First-principles data

Within GGA-PBEsol, tetragonal NiMgSb [P4/nmm, No. 129] is found to have a ΔH_f of -0.38 eV per atom.

Within HSEsol, monoclinic RbSbS₃ [P2₁, No. 4] is found to have a ΔH_f of -0.59 eV per atom.

tetragonal Al₇Zn₈Mo₃V₂ [I4/mmm, No. 139] was studied in r²SCAN, where its ΔH_f equals -0.22 eV per atom.

cubic CuAgTl₂F₆ [Fm3̄m, No. 225] was studied in r²SCAN, where its ΔH_f equals -1.79 eV per atom.

Within r²SCAN, monoclinic MoNaO₂ [C2/m, No. 12] is found to have a ΔH_f of -1.83 eV per atom.

orthorhombic Co₂BeO₄ [Pnma, No. 62] was studied in r2SCAN+U, where its ΔH_f equals -1.74 eV per atom.

Within r2SCAN+rVV10, monoclinic Sc₃Pt₂Cs₃S₁₀ [Cm, No. 8] is found to have a ΔH_f of -1.48 eV per atom.

orthorhombic MnBaAs₂ [Cmcm, No. 63] was studied in r²SCAN, where its ΔH_f equals -0.94 eV per atom.

Within r2SCAN+rVV10, monoclinic FePS [P2₁/c, No. 14] is found to have a ΔH_f of -0.50 eV per atom.

cubic MoTl₂NaF₆ [Fm3̄m, No. 225] was studied in r²SCAN, where its ΔH_f equals -2.48 eV per atom.

Pt6Be2Al7 [P-3m1] was studied in r²SCAN, where its ΔH_f equals -0.95 eV per atom.

Within r²SCAN, CdPd2F6 [P21212] is found to have a ΔH_f of -1.73 eV per atom.

monoclinic Cu₂O₅Se [C2/m, No. 12] was studied in r2SCAN+rVV10, where its ΔH_f equals -0.73 eV per atom.

Within r²SCAN, tetragonal Pd₂MnF₆ [P4₂/mnm, No. 136] is found to have a ΔH_f of -1.92 eV per atom.

α-ZrSi [Pnma] was studied in r²SCAN, where its ΔH_f equals -0.98 eV per atom. In the lab, ZrSi (Pnma) shows a formation enthalpy of -37 kcal/mol (FeB type, 298 K).

orthorhombic Sc₂Si₂B [Cmcm, No. 63] was studied in r²SCAN, where its ΔH_f equals -0.66 eV per atom.